nitrogen-containing Σ = 13 (431)[1̄11] symmetrical tilt boundary in body-centred cubic Mo, 0.99 solute atoms/nm² | RPBE (remark: the same calculation in r2SCAN missed its lab check) | min. E_seg, E(most stable segregation site) − E(most stable site in bulk Mo) -1.50 eV